First-principles data

We ran PBEsol on Al2GaZr (space group P4/mmm) and found that its ρ_0λ averaged over transport directions is 9.123 10⁻¹⁶ Ω m², its bulk resistivity × MFP, basal plane is 9.454 10⁻¹⁶ Ω m², its ρλ figure of merit for c-axis transport is 8.527 10⁻¹⁶ Ω m², its Poisson's ratio (Hill) is 0.269, its longitudinal sound velocity v_l (polycrystalline) is 5.868 km/s and its transverse sound velocity v_t of the polycrystalline aggregate is 3.299 km/s.

When Ag2AuSn (space group P4/mmm) is calculated with PBEsol, the ρ_0λ averaged over transport directions is 9.526 10⁻¹⁶ Ω m², the bulk resistivity × MFP, basal plane is 9.378 10⁻¹⁶ Ω m², the ρλ figure of merit for c-axis transport is 9.836 10⁻¹⁶ Ω m², the Poisson's ratio (Hill) is 0.402, the longitudinal sound velocity v_l (polycrystalline) is 3.424 km/s and the transverse sound velocity v_t of the polycrystalline aggregate is 1.385 km/s.